| compound | case | theory | remark | result |
|---|---|---|---|---|
| *AlH₂Cl → *AlH₂ + *Cl over W(110) | - | rev-vdW-DF2 | this method puts whole depositions too far uphill | energy change of the surface reaction, each species adsorbed on its own 0.02 eV |
| CH₂NCH* → CH₂* + HCN* on the Ni/Si-terminated NiSi(010) surface (b < a < c) | - | optB88-vdW//rev-vdW-DF2 | not checked against measurements | energy change of the surface reaction, each species adsorbed on its own -0.31 eV |
| the reaction COH* → OH* + C* on Ni-terminated δ-Ni2Si(100) (axes b < a < c) | - | rev-vdW-DF2 | not checked against measurements | energy change of the surface reaction, each species adsorbed on its own -0.39 eV |
| *CH₂NH₂ → *CH₂NH + *H over Rh(111) | - | optB88-vdW//rev-vdW-DF2 | not checked against measurements | energy change of the surface reaction, each species adsorbed on its own 0.13 eV |
| stepped silicon (001)-(2×1) surface, nonrebonded SB edge structure, all other surface sites capped by H | reaction SiH3* + H* → SiH2* + H2(g) (elimination from an adsorbed fragment; the group's H leaves with the other site's H) at two neighbouring atoms of a step's edge (Si-SiH3 and Si-H), slab model with a 4.73 nm² lateral cell | r²SCAN+rVV10 | not checked against measurements; other bonds change too; the path's product lies well above the lowest | reaction energy ΔEr to the isolated products 2.23 eV; reaction energy to the adsorbed products, before desorption 2.19 eV; energy needed to release the adsorbed product into the gas phase 0.03 eV |
| NH₂N* dissociation to NHN* + H* on the TiN(100) surface exposing both N and Ti | - | rev-vdW-DF2 | not checked against measurements | energy change of the surface reaction, each species adsorbed on its own 0.25 eV |
| cleavage of iodine from surface-bound SiClI₂, with SiClI and I both staying adsorbed, on tetragonal MoSi₂(112) terminated by silicon | - | optB88-vdW//rev-vdW-DF2 | not checked against measurements | energy change of the surface reaction, each species adsorbed on its own -0.48 eV |
| RhH(PF₃)₂(ads) → Rh(PF₃)₂(ads) + H(ads) on Si-terminated RhSi(011) (MnP type, axes b < a < c) | - | rev-vdW-DF2 | this method puts whole depositions too far uphill | energy change of the surface reaction, each species adsorbed on its own -0.14 eV |
| bare Ru(0001) | reaction [C5H14NSi]* + Hf(NMe2)4 → NMe2* + [C5H14NSi]Hf(NMe2)3* (Hf(NMe2)4 = tetrakis(dimethylamido)hafnium) at a full inhibitor layer of (dimethylamino)trimethylsilane (bound by SiMe3(NMe2) → SiC5H14N* + ½ H2; 1.9 per nm²), 1.57 nm² cell | optB88-vdW//r²SCAN+rVV10 | not checked against measurements | final-state energy with products adsorbed, relative to reactants at infinite separation 0.13 eV |
| HCO* dissociation to CH* + O* on the NiAl(110) surface exposing both Al and Ni | - | RPBE//rev-vdW-DF2 | not checked against measurements | energy change of the surface reaction, each species adsorbed on its own -0.80 eV |
| (111)-oriented bixbyite In₂O₃ with a clean surface | etch step HBr(g) → Br (on 3 In) + H (on 1 O) (HBr splitting its H-Br bond, starting over In and O), periodic surface cell, 1.78 nm² in area | HSE06-D3(BJ)//r²SCAN+rVV10 | not checked against measurements | energy of reaction, separated reactants to product -3.10 eV |
| CN* → C* + N* on the Si-terminated (111) surface of CoSi₂ | - | rev-vdW-DF2 | not checked against measurements; the surface itself rearranges | energy change of the surface reaction, each species adsorbed on its own 1.56 eV |
| clean Mo(110) surface | reaction RuCpEt(CO)2 → C9H9O2Ru* + H* (by C-H scission; RuCpEt(CO)2 = dicarbonyl(cyclopentadienyl)(ethyl)ruthenium), 1.12 nm² of surface per supercell | r²SCAN+rVV10 | not checked against measurements | final-state energy with products adsorbed, relative to reactants at infinite separation -5.01 eV |
| porous organosilicate glass (SiCOH) with two methyl groups to three Si (modelled as Si27C18O45H54) | reaction Si-O + H2O → Si-OH + H-O of one molecule with one Si-O bond, lowest found in a search over such bonds | rev-vdW-DF2 on r²SCAN+rVV10 geometries | the same calculation in r2SCAN+rVV10 missed its lab check on reaction energies; the glass is a bond-switching model | overall reaction energy from the free gas molecule and guest-free glass to the product (negative if downhill) -0.37 eV |
| clean Si(001)-2x1 | reaction Ga (second layer) + Si (top layer) → Ga (top layer) + Si (second layer) (direct exchange between the top two layers; the two bonded atoms swap places directly, with no adatom or vacancy to help), slab model with a 2.36 nm² lateral cell | rev-vdW-DF2//r²SCAN+rVV10 | not checked against measurements; a bare dimer is flat rather than buckled in some state | net energy change on reaction, ΔE -0.51 eV; ΔEr (product at best site found) -0.60 eV |
| adsorbed TaCl₅ + adsorbed H → adsorbed TaCl₄ + adsorbed HCl on Si-terminated TaSi₂(10-12) | - | r²SCAN+rVV10//rev-vdW-DF2 | this method puts whole depositions too far uphill | energy change of the surface reaction, each species adsorbed on its own 1.17 eV |
| amorphous HfO2 with 6.7 F per nm² | ligand transfer F* + Hacac → acac* + HF, which hands acac to a top Hf atom (originally bonded to 5 F and 1 O), 1.19 nm² cell | HSE06-D3(BJ)//r²SCAN+rVV10 | not checked against measurements; one patch of a glass that a learned potential made; the product has a lower form; the surface is metastable, as it has a lower form | reaction energy from the separated reactants to the separated products 0.22 eV; energy of the desorbed gaseous product relative to its adsorbed state 0.95 eV |
| the reaction CH3CH2CH3* → CH3CHCH3* + H* on Al-terminated γ-TiAl(110) | - | r²SCAN+rVV10//rev-vdW-DF2 | not checked against measurements; the slab's lower magnetic state isn't used | energy change of the surface reaction, each species adsorbed on its own 0.22 eV |
| the reaction SiI3N(CH3)2* → SiI2N(CH3)2* + I* on Si-terminated Mo3Si(110) | - | optB88-vdW//rev-vdW-DF2 | not checked against measurements; an adsorbate has partly split | energy change of the surface reaction, each species adsorbed on its own -1.47 eV |
| reaction Ir(acac)2* + O* → Ir(acac)* + CH3C(O)2CHC(CH3)O* on Ir(111) | acac: acetylacetonate | RPBE//rev-vdW-DF2 | this method puts whole depositions too far uphill | energy change of the surface reaction, each species adsorbed on its own -0.33 eV |
| amorphous SiO2 with 4.1 OH per nm² | reaction O-H* + Hf(NMe2)4 → O-Hf(NMe2)3* + HNMe2 (Hf(NMe2)4 = tetrakis(dimethylamido)hafnium) at a full inhibitor layer of dichlorodimethylsilane (bound by SiMe2Cl2 + H* → SiC2H6Cl* + HCl; 2.8 per nm²), less one molecule per cell,, 1.45 nm² cell | optB88-vdW//r²SCAN+rVV10 | not checked against measurements; one patch of a glass that a learned potential made; the slab has a lower form | final-state energy with products adsorbed, relative to reactants at infinite separation -2.10 eV; reaction energy from the separated reactants to the separated products -1.42 eV |
| scission of chemisorbed SiO into O and Si adatoms on Si-terminated NiSi₂(111) | - | r²SCAN+rVV10//rev-vdW-DF2 | not checked against measurements | energy change of the surface reaction, each species adsorbed on its own 1.23 eV |
| amorphous-phase Si₄O₅N₂ | reaction Si-O + H2O → Si-OH + H-O of one molecule with one Si-O bond, representative scissile bond of 1.61 Å, attacked Si center bearing 3 O and 1 N, departing O 2-fold coordinated by Si with a bond angle of 149° | PBE0-D3(BJ) on r²SCAN+rVV10 geometries | the same calculation in r2SCAN+rVV10 missed its lab check on reaction energies; a learned potential made the glass; other bonds change too | overall reaction energy from the free gas molecule and guest-free glass to the product (negative if downhill) 1.15 eV |
| splitting of chemisorbed CH₂NH into adsorbed CHNH and a hydrogen adatom on Al-terminated Al₃Ta(110) | - | rev-vdW-DF2 | not checked against measurements | energy change of the surface reaction, each species adsorbed on its own 0.68 eV |